Calculated properties

compound; system; theory; remark; Zn 1s binding energy shift without final-state effects, relative to the Zn average in the defect-free film [eV]; initial-state Zn 1s core-level binding energy shift relative to the same atom in the defect-free structure [eV]
amorphous Ga-Zn oxide (Ga:Zn = 1:2); "Zn atom (bonded to 4 O; 3.03 Å from the defect) at interstitial H (charge -1; as a hydroxyl; nearest metals Ga at 2.3 Å, Zn at 2.4 Å, Zn at 2.6 Å, Zn at 2.7 Å and Zn at 3.0 Å)"; r2SCAN meta-GGA; "not checked against measurements; a learned potential made the glass; metals trap two of the electrons, and in HSE06 such forms are almost never as stable as charge +1; includes a lasting rearrangement of the glass; without the cell's charged background, about 0.2 eV higher per unit of positive charge; with the core hole its sign may differ"; -0.03; 0.30